hydroxylated hexagonal La2O3(0001), with 10.0 OH per nm², MoO2Cl2 adsorbed on a full inhibitor layer of butanethiol (bound by BuSH + OH* → C4H9S* + H2O; 5.8 per nm²), less one molecule per cell,, 1.20 nm² cell, gas at 10 Pa; transition-state theory on rev-vdW-DF2//r2SCAN+rVV10 (remark: not checked against measurements; the slab has a lower form; the surface has many forms, and lower ones may exist; with estimated vibrations); log10(θ) at adsorption-desorption equilibrium for the intact molecule, 400 °C, reactions ignored -9.7
clean Ru(0001), reaction Hf(MeCp)2Me2 → C14H19Hf* + H* (by C-H scission; Hf(MeCp)2Me2 = dimethylbis(methylcyclopentadienyl)hafnium) at a full inhibitor layer of (dimethylamino)trimethylsilane (bound by SiMe3(NMe2) → SiC5H14N* + ½ H2; 1.9 per nm²), 1.57 nm² cell; r2SCAN+rVV10 (remark: the inhibitors move aside, over an unknown barrier); d(C–H) of the reacting pair at the TS 1.54 Å; d(H–Ru) of the reacting pair at the TS 1.68 Å; d(C–Ru) of the reacting pair at the TS 2.18 Å